* BaCuSiTe3 [Pc]: r2SCAN+rVV10 incompressibility 27 GPa